Computed values

With SevenNet-0+D3(BJ) (machine-learned potential), we obtain for monoclinic BiInSb₂Te₆ (Pm, no. 6) a shear modulus (Hill average) of 11.28 GPa, a Young's modulus (Hill average) of 30.97 GPa and a Poisson's ratio (Hill average) of 0.373.

Calculations on PbSn3Te2Se2 (Cmmm) with r2SCAN meta-GGA yield a shear modulus (Hill average) of 29.07 GPa, a Young's modulus (Hill average) of 72.23 GPa, a highest zone-centre vibration of the computed cell of 133.8 cm⁻¹, a Poisson's ratio (Hill average) of 0.242, a longitudinal speed of sound in a polycrystal of 3.591 km/s and a transverse speed of sound in a polycrystal of 2.094 km/s.

Calculations on tetragonal Zr₂InGa₂ (P4/mbm, no. 127) with PET-OMAD-S (machine-learned potential) yield a shear modulus (Hill average) of 55.99 GPa, a Young's modulus (Hill average) of 142.2 GPa, an elastic constant C11 of 159.6 GPa, an elastic constant C12 of 79.74 GPa, an elastic constant C13 of 79.89 GPa and an elastic constant C33 of 132.7 GPa.

With PET-OMat-S (machine-learned potential), we obtain for wolframite-type FeVO4 (P2/c) (remark: not the ground state) a shear modulus (Hill average) of 55.03 GPa, a Young's modulus (Hill average) of 150.5 GPa, a Poisson's ratio (Hill average) of 0.367, a longitudinal speed of sound in a polycrystal of 7.565 km/s, a transverse speed of sound in a polycrystal of 3.462 km/s and an elastic Debye temperature of 534.0 K.